Simulation summary

| Crystal | Space group | System | Method | Result |
|---|---|---|---|---|
| ZrAgInAl | Pmmm | lattice parameters set to ZrZnInAl values | DFT-r2SCAN | DOS near E$_F$ (about ±0.2 eV) 0.350 states/eV per atom; Fermi velocity averaged over the Fermi surface 6.215 10⁵ m/s; Drude plasma energy ħω_p averaged over directions 4.786 eV; direction-averaged resistivity scaling figure of merit (ρ$_{0λ}$) 16.09 10⁻¹⁶ Ω m² |
| Al$_3$NPAs | P3m1 | pressurized to 16 GPa | r²SCAN0 | computed bandgap 1.26 eV |
| Mg$_2$AuCu | Fm-3m | - | DFT (LDA) | average volume per atom 15.6 A^3/atom |
| In$_3$P$_2$Sb | Cm | - | DFT-r2SCAN | calculated density 5.088 g/cm³; mean nearest-neighbor separation 2.602 Å; unit-cell edge length a 22.49 Å; b-axis lattice constant 4.327 Å; lattice constant c 7.513 Å; lattice parameter β (conventional cell) 109.4 deg |